Calculated properties

At the r2SCAN meta-GGA level, an O vacancy with added 2 H near the interface of Al2O3 on 4H-SiC(0001) (0.8 Å into the amorphous Al2O3 from interface 1, the Si face, (0001), of 4H-SiC against Al2O3) (remark: one site in one model; includes a wider rearrangement of the stack; not checked against measurements) shows a binding energy of 2 H relative to free atoms (positive = bound), in charge state 0 before and after of 4.61 eV, a binding energy (positive if bound) relative to 2 free H atoms (Fermi level at mid-gap of 4H-SiC) of 4.74 eV and a binding energy (positive if bound) relative to 2 free H atoms (Fermi level at the CBM of 4H-SiC) of 4.61 eV. At the r2SCAN meta-GGA level, a Si vacancy containing 2 H atoms close to the interface between HfO2 and the underlying Si(001) (3.1 Å into the Si from interface 1, the upper (001) face of Si against HfO2) (remark: one site in one model; includes a wider rearrangement of the stack; the carrier is trapped on other atoms nearby; not checked against measurements) shows a binding energy of 2 H relative to free atoms (positive = bound), in charge state +1 before and after of 5.26 eV.